{"formula": "LiBaYCl6", "sg": "P-31c", "xc": "r²SCAN+rVV10", "magnitude of e²qQ/h at the Ba site [MHz]": 9.71, "highest Ba NQR frequency [MHz]": 4.85, "electric field gradient V_zz at Y [×10²¹ V/m²]": 0.25, "asymmetry parameter of the electric field gradient at Y": 0.00, "electric field gradient V_zz at Cl [×10²¹ V/m²]": 3.20, "asymmetry parameter of the electric field gradient at Cl": 0.87}
{"formula": "Cs2Hg3S4", "sg": "Ibam", "xc": "r²SCAN+rVV10", "magnitude of e²qQ/h at the S site [MHz]": 19.5, "highest S NQR frequency [MHz]": 10.8}
{"formula": "C39H32CuIOP2", "sg": "P1", "xc": "r²SCAN+rVV10", "magnitude of e²qQ/h at the O site [MHz]": 10.2, "highest O NQR frequency [MHz]": 2.82, "electric field gradient V_zz at I [×10²¹ V/m²]": 26.5, "asymmetry parameter of the electric field gradient at I": 0.36, "magnitude of e²qQ/h at the I site [MHz]": 442, "highest I NQR frequency [MHz]": 129}
{"formula": "ZnBeF4", "sg": "I-4", "xc": "r²SCAN", "magnitude of e²qQ/h at the Be site [MHz]": 0.0099, "highest Be NQR frequency [MHz]": 0.0049, "electric field gradient V_zz at F [×10²¹ V/m²]": 9.82, "asymmetry parameter of the electric field gradient at F": 0.35}
{"formula": "BaInSn3", "sg": "Cmcm", "xc": "r²SCAN", "magnitude of e²qQ/h at the In site [MHz]": 65.8, "highest In NQR frequency [MHz]": 11.0}
{"formula": "SrPd9Ge2", "sg": "I4_1/amd", "xc": "r²SCAN", "magnitude of e²qQ/h at the Ge site [MHz]": 33.0, "highest Ge NQR frequency [MHz]": 5.49}
{"formula": "Ba2GaBiP", "sg": "P2_1/m", "xc": "r²SCAN+rVV10", "magnitude of e²qQ/h at the Bi site [MHz]": 479, "highest Bi NQR frequency [MHz]": 73.1, "electric field gradient V_zz at P [×10²¹ V/m²]": 4.57, "asymmetry parameter of the electric field gradient at P": 0.91}
{"formula": "Zn3GaAlSe6", "sg": "R3", "xc": "r²SCAN", "magnitude of e²qQ/h at the Ga site [MHz]": 5.94, "highest Ga NQR frequency [MHz]": 2.97, "electric field gradient V_zz at Al [×10²¹ V/m²]": 0.159, "asymmetry parameter of the electric field gradient at Al": 0.00, "magnitude of e²qQ/h at the Al site [MHz]": 0.565, "highest Al NQR frequency [MHz]": 0.170}
{"formula": "Sr2BiAlO6", "sg": "I4/m", "xc": "r²SCAN", "magnitude of e²qQ/h at the Bi site [MHz]": 19.8, "highest Bi NQR frequency [MHz]": 3.29, "electric field gradient V_zz at Al [×10²¹ V/m²]": 0.70, "asymmetry parameter of the electric field gradient at Al": 0.00, "magnitude of e²qQ/h at the Al site [MHz]": 2.48, "highest Al NQR frequency [MHz]": 0.743}
{"formula": "NbNi3Al2", "sg": "P4/mmm", "xc": "r²SCAN", "magnitude of e²qQ/h at the Al site [MHz]": 0.506, "highest Al NQR frequency [MHz]": 0.152}
{"formula": "Na2Mn2TiS6", "sg": "C2/m", "xc": "r²SCAN", "magnitude of e²qQ/h at the Mn site [MHz]": 5.06, "highest Mn NQR frequency [MHz]": 1.43, "electric field gradient V_zz at Ti [×10²¹ V/m²]": 3.77, "asymmetry parameter of the electric field gradient at Ti": 0.21, "magnitude of e²qQ/h at the Ti site [MHz]": 22.5, "highest Ti NQR frequency [MHz]": 4.81}
{"formula": "NaGa(SeO3)2", "sg": "Pnma", "xc": "r²SCAN", "magnitude of e²qQ/h at the Ga site [MHz]": 10.7, "highest Ga NQR frequency [MHz]": 5.35}
{"formula": "CaCoTa2N4", "sg": "Cmcm", "xc": "r²SCAN", "magnitude of e²qQ/h at the Co site [MHz]": 54.5, "highest Co NQR frequency [MHz]": 11.6, "electric field gradient V_zz at Ta [×10²¹ V/m²]": -6.58, "asymmetry parameter of the electric field gradient at Ta": 0.90, "magnitude of e²qQ/h at the Ta site [MHz]": 504, "highest Ta NQR frequency [MHz]": 98.6}
{"formula": "VCoRuIr", "sg": "Pmmm", "xc": "r²SCAN", "magnitude of e²qQ/h at the Co site [MHz]": 23.7, "highest Co NQR frequency [MHz]": 4.57, "electric field gradient V_zz at Ru [×10²¹ V/m²]": 4.57, "asymmetry parameter of the electric field gradient at Ru": 0.50, "magnitude of e²qQ/h at the Ru site [MHz]": 50.8, "highest Ru NQR frequency [MHz]": 14.6}
{"formula": "ScMnPdPt", "sg": "Pmmm", "xc": "r²SCAN", "magnitude of e²qQ/h at the Mn site [MHz]": 15.3, "highest Mn NQR frequency [MHz]": 4.20, "electric field gradient V_zz at Pd [×10²¹ V/m²]": -6.95, "asymmetry parameter of the electric field gradient at Pd": 0.40, "magnitude of e²qQ/h at the Pd site [MHz]": 111, "highest Pd NQR frequency [MHz]": 32.3}
{"formula": "BiZr2Se6", "sg": "C2/m", "xc": "r²SCAN+rVV10", "magnitude of e²qQ/h at the Bi site [MHz]": 160, "highest Bi NQR frequency [MHz]": 25.8}
{"formula": "HfTi2NiPd3As4", "sg": "Pm", "xc": "r²SCAN", "magnitude of e²qQ/h at the Ni site [MHz]": 2.90, "highest Ni NQR frequency [MHz]": 1.48}
{"formula": "Na2BeS2", "sg": "Ibam", "xc": "r²SCAN", "magnitude of e²qQ/h at the Be site [MHz]": 0.0083, "highest Be NQR frequency [MHz]": 0.0043, "electric field gradient V_zz at S [×10²¹ V/m²]": -4.24, "asymmetry parameter of the electric field gradient at S": 0.13, "magnitude of e²qQ/h at the S site [MHz]": 7.11, "highest S NQR frequency [MHz]": 3.56}
{"formula": "La2MgO4", "sg": "Cmce", "xc": "r²SCAN", "magnitude of e²qQ/h at the Mg site [MHz]": 15.8, "highest Mg NQR frequency [MHz]": 4.72}
{"formula": "PdPtAl", "sg": "P6_3/mmc", "xc": "r²SCAN", "magnitude of e²qQ/h at the Al site [MHz]": 9.42, "highest Al NQR frequency [MHz]": 2.83}
{"formula": "MnInCrO4", "sg": "Imma", "xc": "r²SCAN+U", "magnitude of e²qQ/h at the In site [MHz]": 120, "highest In NQR frequency [MHz]": 19.0, "electric field gradient V_zz at Cr [×10²¹ V/m²]": 1.22, "asymmetry parameter of the electric field gradient at Cr": 0.73, "magnitude of e²qQ/h at the Cr site [MHz]": 4.42, "highest Cr NQR frequency [MHz]": 2.40}
{"formula": "HfNbB2", "sg": "Amm2", "xc": "r²SCAN", "magnitude of e²qQ/h at the Nb site [MHz]": 39.5, "highest Nb NQR frequency [MHz]": 6.56}
{"formula": "K4HfTe4", "sg": "P4_2/nmc", "xc": "r²SCAN+rVV10", "magnitude of e²qQ/h at the Hf site [MHz]": 271, "highest Hf NQR frequency [MHz]": 58.1, "electric field gradient V_zz at Te [×10²¹ V/m²]": -3.38, "asymmetry parameter of the electric field gradient at Te": 0.91}
{"formula": "La4BiSb2As", "sg": "P2/m", "xc": "r²SCAN+rVV10", "magnitude of e²qQ/h at the As site [MHz]": 3.47, "highest As NQR frequency [MHz]": 1.75}
{"formula": "Ni14ZnGa", "sg": "Amm2", "xc": "r²SCAN", "magnitude of e²qQ/h at the Ga site [MHz]": 12.8, "highest Ga NQR frequency [MHz]": 6.57}
{"formula": "CsKSnSe2S", "sg": "C2/m", "xc": "r²SCAN+rVV10", "magnitude of e²qQ/h at the S site [MHz]": 21.1, "highest S NQR frequency [MHz]": 10.9}
{"formula": "Sr2LaCu3O7", "sg": "Pmmm", "xc": "r²SCAN", "magnitude of e²qQ/h at the La site [MHz]": 84.2, "highest La NQR frequency [MHz]": 18.0}
{"formula": "CsYbGeTe3", "sg": "Cmcm", "xc": "r²SCAN+rVV10", "magnitude of e²qQ/h at the Ge site [MHz]": 23.1, "highest Ge NQR frequency [MHz]": 3.70}
{"formula": "CsLiMo3O10", "sg": "Pnma", "xc": "r²SCAN", "magnitude of e²qQ/h at the Li site [MHz]": 0.145, "highest Li NQR frequency [MHz]": 0.074}
{"formula": "SbICl8", "sg": "P4_1", "xc": "r²SCAN+rVV10", "magnitude of e²qQ/h at the I site [MHz]": 2901, "highest I NQR frequency [MHz]": 869}
{"formula": "ZrPdZn2", "sg": "Pmmn", "xc": "r²SCAN", "magnitude of e²qQ/h at the Pd site [MHz]": 75.3, "highest Pd NQR frequency [MHz]": 21.0, "electric field gradient V_zz at Zn [×10²¹ V/m²]": 1.22, "asymmetry parameter of the electric field gradient at Zn": 0.81, "magnitude of e²qQ/h at the Zn site [MHz]": 3.60, "highest Zn NQR frequency [MHz]": 0.982}
{"formula": "Zr3V2Ga3", "sg": "P6_3/mcm", "xc": "r²SCAN", "magnitude of e²qQ/h at the V site [MHz]": 4.24, "highest V NQR frequency [MHz]": 0.909, "electric field gradient V_zz at Ga [×10²¹ V/m²]": 5.88, "asymmetry parameter of the electric field gradient at Ga": 0.13, "magnitude of e²qQ/h at the Ga site [MHz]": 24.3, "highest Ga NQR frequency [MHz]": 12.2}